{"formula": "ZrTe2", "sg": "C2/m, no. 12", "xc": "DFT-HSE06", "computed E_gap with SO coupling [eV]": 0.00}
{"formula": "ScTi2TaN4", "sg": "P2/m, no. 10", "xc": "DFT-r2SCAN", "computed E_gap with SO coupling [eV]": 0.00}
{"formula": "Hf2TiNi2Pd2As4", "sg": "Pm, no. 6", "xc": "DFT-r2SCAN", "computed E_gap with SO coupling [eV]": 0.00}
{"formula": "Mg2Ir3Sn", "sg": "Cmmm", "xc": "DFT-r2SCAN", "computed E_gap with SO coupling [eV]": 0.00}
{"formula": "Y2SnAs", "sg": "Cmcm, no. 63", "xc": "r2SCAN+rVV10", "computed E_gap with SO coupling [eV]": 0.00}
{"formula": "CaAgSn", "sg": "Imm2, no. 44", "xc": "DFT-r2SCAN", "computed E_gap with SO coupling [eV]": 0.00}
{"formula": "MgAu3Al", "sg": "Pmmm", "xc": "DFT-r2SCAN", "computed E_gap with SO coupling [eV]": 0.00}
{"formula": "HfZrB4", "sg": "Immm, no. 71", "xc": "DFT-r2SCAN", "computed E_gap with SO coupling [eV]": 0.00}
{"formula": "Sr2Pt3AuSb4", "sg": "P-4m2, no. 115", "xc": "DFT-r2SCAN", "computed E_gap with SO coupling [eV]": 0.00}
{"formula": "HfTaNiP", "sg": "P21/m, no. 11", "xc": "DFT-r2SCAN", "computed E_gap with SO coupling [eV]": 0.00}
{"formula": "Pa2Co6C", "sg": "Fm-3m, no. 225", "xc": "DFT-HSE06", "computed E_gap with SO coupling [eV]": 0.00}
{"formula": "AgInPoSe", "sg": "I212121, no. 24", "xc": "r2SCAN+rVV10", "computed E_gap with SO coupling [eV]": 0.00}
{"formula": "YZrRuIr", "sg": "P4mm, no. 99", "xc": "DFT-r2SCAN", "computed E_gap with SO coupling [eV]": 0.00}
{"formula": "Hf2InAl", "sg": "P4/mmm, no. 123", "xc": "DFT-r2SCAN", "computed E_gap with SO coupling [eV]": 0.00}
{"formula": "Sc2MgPt9", "sg": "P4/mmm", "xc": "DFT-r2SCAN", "computed E_gap with SO coupling [eV]": 0.00}
{"formula": "YAu11Ga", "sg": "C2/m, no. 12", "xc": "DFT-r2SCAN", "computed E_gap with SO coupling [eV]": 0.00}